Computed values

Formula	Space group	Method	Remark	Result
Sr2AcTaN4	Pmn21	HSE	-	calculated minimum vertical gap between the valence and conduction bands 2.52 eV; calculated SOC-corrected band gap 2.46 eV; calculated smallest direct gap including spin–orbit coupling (SOC) 2.48 eV
C12H12CaN2O8	P21/c	r²SCAN+rVV10 shifted to the HSE06 gap	-	refractive index n (λ → ∞) 1.78; electronic contribution to the dielectric constant 3.17; index of refraction n for 589 nm light 1.84; long-wavelength Δn 0.469; refractive-index anisotropy at 589 nm 0.553; Abbe number V_d 16
C8H16FeN4Na2O4S2	P21/c	r²SCAN+rVV10 shifted to the HSE06 gap	-	direct absorption onset at α = 1 μm⁻¹ 5.26 eV; calculated E_onset − E_g 0.04 eV; direct absorption onset at α = 10 μm⁻¹ 6.58 eV; direct absorption coefficient at 589 nm 0.00 per μm; theoretical maximum power conversion efficiency of a 0.5 μm thick solar cell from direct absorption 0.0 %
Nb2NiSe4S2	C2/m	r²SCAN+rVV10	-	EFG tensor eigenvalue V_zz for Ni -8.36 ×10²¹ V/m²; EFG asymmetry parameter η at the Ni site 0.16; absolute value of the nuclear quadrupole coupling constant of nickel 32.7 MHz; maximum nickel nuclear quadrupole resonance (NQR) frequency 16.4 MHz; EFG tensor eigenvalue V_zz for Nb -3.86 ×10²¹ V/m²; EFG asymmetry parameter η at the Nb site 0.82
tetragonal CeC2	-	r²SCAN	-	average net Bader charge per Ce atom 1.85 e; average net Bader charge per C atom -0.93 e
TmCoO3	Pnma	HSE	4f levels left out	calculated E_gap 3.24 eV
YScCSe	P-6m2	r²SCAN	-	average Bader volume per Y atom 14.2 Å³; average Bader volume per Sc atom 10.5 Å³; average Bader volume per C atom 20.3 Å³; average Bader volume per Se atom 28.4 Å³
Ca2Mg2Zn	R-3m	r²SCAN	-	ε_2 at 0.5 eV excluding the intraband (Drude) term 60; ε_2 at 0.75 eV excluding the intraband (Drude) term 50; ε_2 at 1 eV excluding the intraband (Drude) term 52; ε_2 at 1.25 eV excluding the intraband (Drude) term 29; ε_2 at 1.5 eV excluding the intraband (Drude) term 14; ε_2 at 2 eV excluding the intraband (Drude) term 9.0
Sc4In3Ga	P4/mmm	r²SCAN	-	average volume per atom 21.4 A^3/atom
CaZrZn17	R3m	r²SCAN	-	product of resistivity and electron mean free path along the least favourable axis 22.6 ×10⁻¹⁶ Ω m²
Ca3Pt2Ag	Cmmm	r²SCAN	-	bare intraband plasma frequency ħω_p 4.85 eV; lowest bare plasma energy over all polarisations 4.53 eV; lowest plasmon energy 10.03 eV; plasmonic FOM (−Re ε/Im ε) at 633 nm 1.1; solar-weighted absorptance of an optically thick sample 35 %; visible light transmittance of a 10 nm film 39 %
KLiSbCl6	P-31c	r²SCAN+rVV10	-	first-neighbor distance r(Sb–Cl) 2.52 Å; first-neighbor distance r(Li–Cl) 2.55 Å; first-neighbor distance r(K–Cl) 3.08 Å
Li2UCl6	P-31c	r²SCAN+rVV10	-	average Bader volume per Li atom 3.7 Å³; average Bader volume per U atom 18.8 Å³; average Bader volume per Cl atom 31.5 Å³
Li2SrPaCl8	Cmmm	r²SCAN+rVV10	-	magnetization 0.036 T
RbAuSe	Pmma	r²SCAN+rVV10	-	m_e* 0.33 m₀
Pd6GaTe	P4/mmm	r²SCAN	-	ε_2 at 0.5 eV excluding the intraband (Drude) term 45; ε_2 at 0.75 eV excluding the intraband (Drude) term 37; ε_2 at 1 eV excluding the intraband (Drude) term 38; ε_2 at 1.25 eV excluding the intraband (Drude) term 41; ε_2 at 1.5 eV excluding the intraband (Drude) term 44; ε_2 at 2 eV excluding the intraband (Drude) term 32